DFT results

crystal	space group	case	theory	remark	result
clean (0001) facet of Ru	-	reaction HfCl4 → HfCl3* + Cl* at a full inhibitor layer of acetic acid (bound by AcOH → C2H3O2* + ½ H2; 7.6 per nm²), 10 Pa gas pressure, 1.57 nm² cell	transition-state theory on rev-vdW-DF2//r²SCAN+rVV10	not checked against measurements; the inhibitors move aside, over an unknown barrier; with estimated vibrations	log10 of the rate constant of the reaction from the adsorbed state in s⁻¹ (250 °C) -7.0
the reaction TiF4* → TiF3* + F* on Al-terminated γ-TiAl(110)	-	-	optB88-vdW//rev-vdW-DF2	this method puts whole depositions too far uphill	reaction energy (each species adsorbed separately) 0.87 eV
diamond-cubic Ge	-	lattice vacancy complexed with an O interstitial defect (V_Ge–O_i), measured cell parameters, net charge -1, electron spin 1/2, defect symmetry close to Cs	r²SCAN on HSE06 geometries	probably depends on the cell's size; sensitive to the k-mesh	net spin on all the Ge atoms 0.97 electrons; net spin on all the O atoms 0.03 electrons
non-crystalline SiO2 carrying 4.1 OH per nm² of surface	-	surface Si atom (bonded to 3 O, and to C of the adsorbate; 1.4 Å below the adsorbate-free surface's top heavy atom) beside reacted CF2 (inserted into a surface Si-O bond), surface coverage 0.69 nm⁻²	PBEsol ΔSCF on r²SCAN+rVV10 geometries	its lab check passed, but had no case like this; one small patch, and a learned potential made the glass; the surface is metastable, as it has a lower form; other products may be lower	core-level Si 2p3/2 binding energy (from the vacuum level of the adsorbate-free surface, calibrated to one measured line) 108.10 eV; core-level Si 2p3/2 binding-energy shift (relative to the substrate's own line) -0.49 eV
Y,F-codoped polar orthorhombic HfO2 (Pca2₁) with Y on 6.25% of cation sites and F on 3.12% of anion sites	-	fully relaxed Hf30Y2O62F2 supercell, one special quasi-random structure	DFT-r2SCAN	not checked against measurements	mean optical permittivity 4.60
Fe substitution at W paired with a neighbouring H adatom, free-standing 2D 2H-WSe2	-	-	r²SCAN+rVV10	the same atoms are lower as another defect; such values missed their lab check	transition level above valence band (-1/-2) 2.29 eV; transition level below conduction band (-1/-2) -0.59 eV; transition level relative to the vacuum level (-1/-2) -3.05 eV
freestanding (011)-oriented HfO2 thin film 8 cation layers thick, cut from the ferroelectric orthorhombic Pca2_1 phase	-	c is the polar axis, no adsorbates, in-plane lattice allowed to relax, areas and surface polarity labels refer to the as-cut slab	r²SCAN+rVV10	not checked against measurements; the film left that phase as it relaxed, and what it became depends on the search	mean bond length of O bound to 3 cations (at the polarization's positive face) 2.12 Å; mean Bader charge of O bound to 3 cations (at the polarization's positive face) -1.31 e
surface reaction CH3C(CH2)(CH3)N_ads → CH3C(CH3)N_ads + CH2_ads over W(110)	-	-	rev-vdW-DF2	-	C-C distance in the transition state (breaking bond) 2.09 Å; magnitude of the transition state's imaginary frequency (rigid slab) 380 cm-1; net Bader charge on the adsorbate in the transition state -1.47 e; zero-point correction to the forward barrier -0.10 eV
gaseous MoCl4	-	10 Pa in N2 carrier gas at 100 Pa	unimolecular rate theory on ωB97M-V//PBE0-D3(BJ)	this method missed its lab check on main-group rates	log10 of an upper bound on the total one-step unimolecular decomposition rate in s⁻¹ (100 °C) -28.2; log10 of an upper bound on the total one-step unimolecular decomposition rate in s⁻¹ (200 °C) -19.1; log10 of an upper bound on the total one-step unimolecular decomposition rate in s⁻¹ (300 °C) -13.3; log10 of an upper bound on the total one-step unimolecular decomposition rate in s⁻¹ (400 °C) -9.4; temperature at which an upper bound on the total one-step unimolecular decomposition rate reaches 0.01 s⁻¹ 755 °C
the gas-phase dissociative electron attachment e⁻ + AlCl2(OtBu) → AlCl2 + OtBu⁻	-	-	r²SCAN-D4//ωB97X-D3(BJ)	not checked against measurements	thermochemical threshold energy at 0 K 2.95 eV
clean Mo(110) single-crystal surface	-	ordered monolayer of the phosphonic acid C4H11O3P (R-PO(OH)2 → RPO3H* + ½ H2, R = butyl), 1-molecule cell, 3.58 molecules/nm²	BEEF-vdW on rev-vdW-DF2 geometries	not checked against measurements	reaction energy per molecule (from the uncoated surface and the gas, negative if favourable) -2.52 eV; work function of the uncoated surface 4.79 eV
Al7GaN8	Cm	substitutional Cr on the Ga site (Cr_Ga), atomically ordered alloy	DFT-HSE06	this method missed its lab check on levels	zero phonon line (electron capture at charge +1) 2.78 eV; relaxation energy (electron capture at charge +1) 0.89 eV; mean phonon energy (electron capture at charge +1) 93 meV; lower bound on the Huang Rhys factor (electron capture at charge +1) 9.6; classical barrier to nonradiative capture (electron capture at charge +1) 1.01 eV; emission peak if radiative (electron capture at charge +1) 1.90 eV
amorphous InGaZnO4 (cooled at 270 K/ps)	-	Ga atom (bonded to 4 O; to 5 O without the defect; 2.35 Å from the defect) at an O vacancy (charge 0; the missing O was bonded to 1 In, 2 Ga and 1 Zn; nearest metals Ga at 1.5 Å, Zn at 1.7 Å, Ga at 2.4 Å, In at 2.5 Å and In at 3.5 Å)	HSE06 on r²SCAN geometries	such values missed their lab check; a learned potential made the glass	quadrupole coupling C_Q of ⁷¹Ga 13.8 MHz
dissociation of an isolated CH2CN molecule into CHCN and H⁻ upon capture of a free electron	-	parent molecule: cyanomethyl radical	CCSD(T)//ωB97X-D3(BJ)	not checked against measurements	thermochemical threshold energy at 0 K 3.72 eV
LiNbO3	R3c	LiNbO3-type structure, in tension along [10-11], other stresses relaxed	DFT-r2SCAN	-	stiffness of the softest long-wavelength acoustic wave (at 8.1% tensile strain) 11.5 GPa; stiffness of the softest long-wavelength acoustic wave (at 8.8% tensile strain) 7.0 GPa
beta-Si3N4	P63/m	Hg on Si's site, net spin 2 μB at charge 0 and 1 μB at charge -1	HSE06 + one-dimensional multiphonon theory	from an extrapolated curve; near or past the s-wave limit, so it only shows fast capture; depends on where the coupling is taken; such values missed their lab check badly, and real capture can be far faster	direct multiphonon capture cross-section at 300 K (hole capture at charge -1) 3.5e-13 cm²; direct multiphonon capture cross-section at 150 K (hole capture at charge -1) 5.9e-13 cm²; direct multiphonon capture cross-section at 450 K (hole capture at charge -1) 2.8e-13 cm²; direct multiphonon capture coefficient at 300 K (hole capture at charge -1) 4.1e-06 cm³/s; activation energy of the capture cross-section near 300 K (hole capture at charge -1) -0.02 eV
an N vacancy near the interface of pseudomorphic Al0.25Ga0.75N on GaN(0001)	-	1.6 Å into the GaN from interface 1, the Ga face, (0001), of GaN against Al0.25Ga0.75N	TASK	one site in one model; shallow levels aren't counted	stable charge with the Fermi level at the VBM of GaN 1 e; stable charge with the Fermi level at the CBM of GaN -1 e
the aqueous conversion of [MoOCl2(OH)2(H2O)]⁻ (distorted octahedral, doublet) to [MoOCl2(OH)2]⁻ (trigonal bipyramidal, doublet)	-	balanced by liquid water	r²SCAN-D4/SMD//B3LYP-D4 with no outer waters	not checked against measurements	standard Gibbs energy change at 25 °C -4.2 kJ/mol
amorphous SiBCN with 8% H (modelled as Si28B24N54C8H10)	-	reaction B-C + H2 → B-H + H-C of one molecule with one B-C bond, at one 1.42 Å bond picked for a low product, with the attacked B bonded to 1 N and 1 C, and the leaving C to 1 B and 2 Si at angles of 117° and 125° to the bond	rev-vdW-DF2 on r²SCAN+rVV10 geometries	the same calculation in r2SCAN+rVV10 missed its lab check on reaction energies; the glass is a bond-switching model; other bonds change too; this glass's gap and easiest reactions may be those of defects; the attacked bond doesn't fully break	reaction energy (from the free gas and the empty glass, negative if favourable) -1.32 eV
gas-phase dissociation Si(NMe2)(OMe)2 → Si(NMe2)(OMe) + OCH3	-	-	B2GP-PLYP-D3(BJ)//ωB97X-D3(BJ)	not checked against measurements	bond dissociation energy at 0 K 2.78 eV
c-Si	-	substitutional Au dopant complexed with a substitutional C dopant (Au_Si–C_Si), charge 0, spin 1/2, about Cs symmetry, nucleus: Si with 3 Si at 2.34 to 2.40 Å and 1 Au at 2.47 Å, 3.75 Å from the atom with the most spin, mean of 2 alike	DD-PBE0 on HSE06 geometries	the isotropic part lacks core polarization	isotropic ²⁹Si hyperfine coupling a -27.3 MHz; axial ²⁹Si hyperfine coupling b (A∥ = a + 2b) -6.60 MHz
O at the Ir(111)/TaN(0001) coincidence interface with N-terminated WC-type TaN	-	1 solute per 1.02 nm², 16:13 surface unit cell match, twist angle 13.9°, TaN strain 2.7% and 2.7%	DFT-r2SCAN	this method missed its lab check; an idealized interface, with no sites tried inside the TaN; the fracture surfaces are metastable; the host has moments that may be an artifact	Rice-Wang change in the work of separation per solute atom (negative if embrittling) (solute on the TaN fracture surface) -3.31 eV; change in the work of separation per area (solute on the TaN fracture surface) -0.52 J/m²
amorphous Ga-Zn mixed oxide with a molar Ga-to-Zn ratio of 1:2	-	O atom (neighbours Zn at 1.93 Å (which has 4 O), Zn at 1.97 Å (4 O), Ga at 1.99 Å (3 O), Zn at 2.28 Å (5 O); 2.59 Å from the defect) at an O vacancy (charge +1; the missing O was bonded to 1 Ga and 2 Zn; nearest metals Ga at 1.7 Å, Zn at 2.0 Å, Zn at 2.3 Å, Ga at 3.2 Å and Ga at 3.5 Å)	HSE06 on r²SCAN geometries	a learned potential made the glass; this form is never the stable one in HSE06	net s spin on the atom (in its PAW sphere) 0.007 electrons; net p spin on the atom (in its PAW sphere) 0.060 electrons
interstitial O in amorphous In-Zn oxide (In:Zn = 2:1)	-	at a site where it rests at charge 0 as a peroxide ion, with O bonded to In at 2.20 Å, In at 2.26 Å, and O bonded to In at 2.18 Å, In at 2.26 Å, In at 2.31 Å, Fermi level at the conduction band minimum, against ½O2	DFT-HSE06	a learned potential made the glass; not checked against measurements, and a related check on crystals missed; one site in one model	formation energy (charge 0) 0.75 eV; formation energy (charge -2) 0.12 eV
amorphous In-Ga-Zn oxide (In:Ga:Zn = 1:2:1)	-	O atom (neighbours Ga at 1.82 Å (which has 3 O), Zn at 1.93 Å (4 O), In at 2.08 Å (5 O); 2.62 Å from the defect) at an O vacancy holding one H (charge +1; as H on metal; the missing O was bonded to 1 In and 2 Ga; nearest metals Ga at 1.8 Å, In at 1.9 Å, Ga at 2.2 Å, Ga at 3.6 Å and Ga at 3.7 Å)	HSE06 on r²SCAN geometries	such values missed their lab check; a learned potential made the glass; includes a lasting rearrangement of the glass	quadrupole coupling C_Q of ¹⁷O 6.21 MHz; field-gradient asymmetry η 0.78
the gas-phase dissociative electron attachment e⁻ + ZnMe(OAc) → ZnMe⁻ + OAc	-	-	ωB97M-V//ωB97X-D3(BJ)	not checked against measurements	thermochemical threshold energy at 0 K 3.81 eV
Hf adatom on a freestanding 2H-WS2 monolayer	-	-	r²SCAN+rVV10 with spin–orbit coupling	such values missed their lab check	transition level above valence band (+2/+1) -0.56 eV; transition level below conduction band (+2/+1) 2.27 eV; transition level relative to the vacuum level (+2/+1) -6.28 eV
TiN(100) (clean surface)	-	N atom (in C6H18N3Sn; bonded to 2 C and Sn, and to Ti of the surface; one of 2 alike) of reacted Sn(NMe2)4 (split into C6H18N3Sn (on Ti) and C2H6N (on Ti)), surface coverage 0.86 nm⁻²	r²SCAN ΔSCF on r²SCAN+rVV10 geometries	not checked against measurements; other products may be lower; the hole is probably overscreened in this small cell	core-level N 1s binding-energy shift (relative to N bonded to 2 C and Sn in gaseous Sn(NMe2)4, after adding the adsorbate-free surface's work function) -1.82 eV; final-state (screening) part of the N 1s shift (relative to N bonded to 2 C and Sn in gaseous Sn(NMe2)4, after adding the adsorbate-free surface's work function) -1.89 eV
amorphous In-Ga mixed oxide with a molar In-to-Ga ratio of 2:1	-	Ga atom (neighbours O at 1.89, 1.91, 2.02, 2.03, 2.10 and 2.23 Å; nearest metal Ga at 2.99 Å; 2.65 Å from the defect) at interstitial H (charge +1; as a hydroxyl; nearest metals Ga at 2.5 Å, Ga at 2.6 Å, Ga at 2.6 Å, In at 2.8 Å and In at 2.9 Å)	DFT-r2SCAN	not checked against measurements; a learned potential made the glass; without the cell's charged background, about 0.2 eV higher per unit of positive charge; with the core hole its sign may differ	initial-state Ga 1s binding-energy shift (relative to its element's mean in the defect-free film) 0.28 eV; initial-state Ga 1s binding-energy shift (relative to the same atom without the defect) 0.27 eV
aqueous conversion of [Mg(C6H4O2)(H2O)4] (octahedral, singlet, ligand bound by 2 phenolic O) to [Mg(C6H5O2)(OH)(H2O)3] (octahedral, singlet, ligand bound by 1 phenolic O and 1 phenolic OH, protonated at coordinated phenolic O)	-	balanced by liquid water; ligand, in any protonation state: catecholate	ωB97M-V/SMD//B3LYP-D4 with no outer waters	not checked against measurements	standard Gibbs energy change at 25 °C 22.8 kJ/mol
bare Al(111)	-	Si atom (in ClH2Si; bonded to 2 H and Cl, and to Al of the surface) of reacted SiH2Cl2 (split into ClH2Si (on Al) and Cl (on Al)), coverage 0.91 per nm²	r²SCAN+rVV10	other products may be lower	shortest bond length Si-H 1.48 Å; longest bond length Si-H 1.49 Å; bond length Si-Cl 2.23 Å; bond length Si-Al (to the surface) 2.48 Å; height above the adsorbate-free surface's top heavy atom 2.6 Å
Pca2₁ Hf0.5Zr0.5O2 with 6.25% Al on cation sites, compensated by vacancies on 1.56% of O sites	-	polar-phase (111) in-plane lattice, ε_∥ = -1%, this phase in its lowest-energy epitaxial orientation, single quasirandom Hf15Zr15Al2O63 supercell	r²SCAN+rVV10	-	mean Bader charge of Al 2.59 e; mean Bader charge of Hf 2.73 e; mean Bader charge of Zr 2.69 e; mean Bader charge of O -1.37 e